Task: estimate the optB88-vdW result for an isolated sheet of SnO in Pmn2$_{1}$ (number of layers: 3).
Answer: electron affinity 3.13 eV
Experimentally, SnO (P4/nmm) has an electron affinity of 3.8 eV (printed film about 4 nm thick, UPS).

Task: estimate the HSE06@PBE result for an isolated sheet of Ga$_{4}$TeSe$_{3}$ in P2/m (number of layers: 1) (remark: doubtful).
Answer: electron affinity 3.42 eV

Q: What does HSE06@PBE give for alpha-MgH$_{2}$(100) surface (13.5 Å thick)?
A: The electron affinity is 2.36 eV.

Q: What does HSE03 give for wurtzite AlN(11-20) surface (6.3 Å thick)?
A: The electron affinity is 2.77 eV.
Experimentally, AlN (wurtzite, P63mc) has an electron affinity of 1.9 eV (298 K).

Q: What does PBE+D3(BJ) give for an isolated sheet of In$_{2}$PBr in Pmn2$_{1}$ (number of layers: 1)?
A: The electron affinity is 5.25 eV.

Task: estimate the DFT-LDA result for an isolated sheet of PbSe in Cmcm (number of layers: 3).
Answer: electron affinity 3.89 eV
In experiments on PbSe (Fm-3m), the electron affinity is 4.2 eV.

Q: What does DFT (PBE) give for YAlO$_{3}$(11-20) surface in R-3c (10.6 Å thick)?
A: The electron affinity is 2.44 eV.

Task: estimate the DFT (PBEsol) result for the (110) facet of metacinnabar (HgS) (6.2 Å thick).
Answer: electron affinity 4.67 eV

Task: estimate the DFT (PBEsol) result for GaAl$_{2}$Sb$_{3}$(010) surface in Imm2 (19.6 Å thick).
Answer: electron affinity 4.13 eV

Q: What does AM05 give for WAlN$_{2}$(11-20) surface in P3m1 (5.9 Å thick)?
A: The electron affinity is 3.38 eV.

Task: estimate the PBE+D3(BJ) result for an isolated sheet of Sb$_{4}$S$_{3}$Se$_{3}$ in P2/m (number of layers: 3).
Answer: electron affinity 4.98 eV

Q: What does DFT (r2SCAN) give for rosiaite-type PbSb$_{2}$O$_{6}$(11-20) surface (10.8 Å thick)?
A: The electron affinity is 4.82 eV.

Q: What does DFT-LDA give for an isolated sheet of δ-GaSe in P6$_{3}$mc (number of layers: 4) (remark: doubtful)?
A: The electron affinity is 4.53 eV.
Experimentally, GaSe (phase not stated) has an electron affinity of 3.35 eV.

Q: What does PBE0@PBE give for the (100) surface of PbSnSe2 in P4/nmm (8.7 Å film)?
A: The electron affinity is 3.17 eV.

Q: What does DFT (r2SCAN) give for the (110) surface of Sc4AlN5 in I4/mmm (6.6 Å film)?
A: The electron affinity is 2.79 eV.

Task: estimate the DFT (r2SCAN) result for the (11-20) surface of GaScN2 in R3m (9.9 Å film).
Answer: electron affinity 2.33 eV